Simulation summary

LuY (space group #187), superlattice with a 3 + 3 repeat by SevenNet-0 (machine-learned potential) (remark: doubtful: it relaxed to a cell whose proportions differ from the given one's by over 8%) -> ΔHf 0.00 eV atom⁻¹
PtIrFeCr (space group #25), superlattice with a 2 + 2 repeat by PBEsol (remark: not the ground state; doubtful) -> density of electronic states g(E) within roughly 0.4 eV on either side of the Fermi level 1.016 states/eV per atom, spin polarisation near the Fermi level 2.83 %, maximum atom-resolved spin moment 2.570 μ_B